Simulation summary

thermal atomic layer deposition of Rh on Rh(211) using [RhCl(CO)2]2, O2 and H2, pulsed in that order, doses: 10 Pa for 2 s then 100 Pa for 10 s then 100 Pa for 10 s, with 5 s purges by a mean-field microkinetic model on r²SCAN+rVV10//rev-vdW-DF2 (worse than guessing on published processes) (remark: this model missed its lab check; every site acts as a step edge in the model; the model has no sink for the precursor's carbon, so any that stays limits growth; the slab's lower magnetic state isn't used; unlimited, CVD-like growth from an endless supply of gas) → net Rh growth per cycle (300 °C) 18 atoms/nm², net Rh growth per cycle (400 °C) 760 atoms/nm²
thermal ALD of RhSi on Si-terminated MnP-type RhSi(011) (b < a < c) using [RhCl(CO)2]2 followed by Si3H8, doses: 10 Pa for 2 s then 100 Pa for 10 s, with 5 s purges by a mean-field microkinetic model on optB88-vdW//rev-vdW-DF2 (worse than guessing on published processes) (remark: this model missed its lab check; growth from the precursor alone may be false; the model has no sink for the precursor's carbon, so any that stays limits growth; some by-products' volatility is assumed; saturation is unsure, as dense layers rebuild the surface; no growth of RhSi, with solid SiO2 favoured; that may be false, as this functional puts deposition too far uphill; not yet steady) → net Rh growth per cycle (100 °C) 0.020 atoms/nm², net Si growth per cycle (100 °C) 0.027 atoms/nm²